delafossite CuInO2, +1.5% biaxial strain in the (11-20) plane by HSEsol → theoretical min. direct gap 2.402 eV
alpha-Co [P6_3/mmc, hexagonal] by r2SCAN → magnetization M 1.76 μ_B/atom [observed: saturation moment per atom 1.8 μB (saturation magnetization)]
Al1 Ga3 Sb4 [P-43m, cubic], +2.4% uniaxial strain along [111] by PET-MAD-S 1.6+D3(BJ) (machine-learned potential) → cell volume per atom 29.0 A^3/atom
Al1 B3 N2 P2 [P3m1, trigonal] by HSE06@PBE → theoretical band gap Eg 1.07 eV
Ga6 Hf1 Mn6 [P6/mmm, hexagonal] by r2SCAN (remark: doubtful: it includes the strain energy of another functional's geometry) → E_form -0.13 eV atom⁻¹
In3AlAs4 [Cm], -1% uniaxial strain along [100] by PBE → energy difference ΔE with respect to the unstrained lattice 0.818 meV atom⁻¹, uniaxial stress (tension positive) -0.831 GPa
Hf1 Se8 Zr3 [Pm, monoclinic] by MACE-MPA-0 (machine-learned potential) → cell volume per atom 24.0 A^3/atom
Cl1 Li4 N1 [R-3m, rhombohedral] by PBEsol → bulk modulus 42 GPa
Re1 S4 W1, nanosheet, -1% uniaxial strain in its plane, at right angles to a shortest lattice vector by PBE+rVV10L → density of states N(E) averaged over approximately EF ± 0.2 eV 0.474 states/eV per atom
Sc2In2AlN5 [C2/m], +1.5% uniaxial strain along [010] by PBE → CBM effective mass 0.54 m_0
Pt1 Re1 Se2 Te2 [Pm, monoclinic] by rev-vdW-DF2 → cell volume per atom 23.0 A^3/atom
Ge1 Nd1 Si1 [Imma, orthorhombic], -4.5% biaxial strain in the (001) plane, other dimensions held by r2SCAN (remark: doubtful) → density of states N(E) averaged over approximately EF ± 0.2 eV 0.744 states/eV per atom, degree of spin polarisation around EF 48.77 %
In2 S1 Se1 [P-6m2, hexagonal], at 1.5 GPa by PBE+D3(BJ) → cell volume per atom 26.6 A^3/atom
Ga1 In1 O4 Zn1 [R3m, rhombohedral], -1.5% uniaxial strain along [0001], other dimensions held by LDA → theoretical band gap Eg 1.18 eV [observed: unstrained Ga1 In1 O4 Zn1 (R-3m): band gap 3.5 eV (single crystal)]
Ga1 Sb1 Ti6 [P-6m2, hexagonal] by PET-OMat-S (machine-learned potential) → E_form -0.33 eV atom⁻¹
CuPt-ordered GaAlAs2, at 1 GPa by PBE → lattice constant a 4.040 Å, unit-cell edge length c 19.78 Å, ρ_calc 4.393 g/cc, mean nearest-neighbour distance 2.471 Å, shortest Al nearest-neighbour distance 2.469 Å, maximum distance from Al to its first-shell neighbors 2.471 Å